DFT results

KAlSi [No. 216]
functional: DFT-HSE06
theoretical bandgap energy: 0.7 eV

Ru3SiO8 [Immm]
functional: DFT-PBEsol
theoretical bandgap energy: 0.0 eV

MgZnO2 [No. 115], -1% biaxial strain in the (100) plane
functional: PBE0@PBE
theoretical bandgap energy: 4.5 eV
expt.: Mg0.5Zn0.5O (alloy): band gap 4.5 eV (film)

diamond cubic silicon, at 1.5 GPa
functional: DFT-r2SCAN
theoretical bandgap energy: 0.7 eV
expt.: Si (cubic, Fd-3m) at ambient pressure: band gap 1.11 eV